Formula; Functional; Monochromatic cell efficiency η at 405 nm [%]; Fill factor (FF) under a 405 nm laser [%]; Zero-bias spectral responsivity (SR) at a laser wavelength of 405 nm [mA/W]; Open-circuit voltage (VOC) at a laser wavelength of 405 nm [V]
orthorhombic BaCu2S2; a photovoltaic cell's simulation (drift-diffusion, with HSE06's gap and AMSET on r²SCAN's bands); 44.9; 87; 324; 1.60